Calculated properties

Formula, System, Functional, Remark, Electron affinity (EA) [eV]
SnSSe, 2D form, PBE+SOC, doubtful, 5.32
LuNaAsCl, 2D form, PBEsol, doubtful, 4.13
AlCl3, "2D form, ε_biax = +1% in plane", HSE06@PBE, -, 1.84
SnO, "2D form, uniaxial Δa/a0 = -1%, with a the shortest lattice vector", WC, -, 2.30
MoSeTe, "sheet, +2% biaxial strain in its plane", HSE06@PBE, doubtful, 3.96
ZnSn3O4, 2D form, PW91, doubtful, 2.77
PbTiCl3I3, "2D form, ε_biax = +0.8% in plane", HSEsol, -, 4.80
SbInSe2Te, "2D form, ε_biax = +2% in plane", PBE+D3, -, 5.13